DFT results

At the PET-MAD-S 1.6+D3(BJ) (machine-learned potential) level, In2CS (space group P3m1) shows a min. optical phonon freq. at Γ (imag. as negative) of 70.82 1/cm.
According to Stillinger-Weber (force field), HgZn4Se3Te2 (space group R3m) has a min. optical phonon freq. at Γ (imag. as negative) of 30.70 1/cm.
According to PET-OMat-S (machine-learned potential), FeNi3B2 (space group Fmm2) (remark: not the ground state) has a min. optical phonon freq. at Γ (imag. as negative) of 98.34 1/cm.
At the SevenNet-0 (machine-learned potential) level, Ni2AuInBi (space group P3m1) shows a min. optical phonon freq. at Γ (imag. as negative) of 51.95 1/cm.
According to DFT (PBE), WSi3C4 (space group P3m1) has a min. optical phonon freq. at Γ (imag. as negative) of 97.49 1/cm.
At the DFT-LDA level, TaSnSe4 (space group P2/m) shows a min. optical phonon freq. at Γ (imag. as negative) of -65.76 1/cm.
At the PET-OMAD-S (machine-learned potential) level, Cd2HgSeTe2 (space group P3m1) shows a min. optical phonon freq. at Γ (imag. as negative) of 21.57 1/cm.
At the DFT (PBE) level, SnSiO4 (space group C2221) shows a min. optical phonon freq. at Γ (imag. as negative) of 54.02 1/cm.
At the DFT (PBEsol) level, HfTiB2 (space group Pmn21) shows a min. optical phonon freq. at Γ (imag. as negative) of 143.8 1/cm.
At the SevenNet-l3i5 (machine-learned potential) level, Ni2Ge3 (space group P-3m1) shows a min. optical phonon freq. at Γ (imag. as negative) of 68.54 1/cm.
According to DFT (PBE), Cu2InAlO4 (space group C2/m) has a min. optical phonon freq. at Γ (imag. as negative) of 99.54 1/cm.
According to DFT (PBEsol), In2Ga2AlAs5 (space group R3m) has a min. optical phonon freq. at Γ (imag. as negative) of 33.37 1/cm.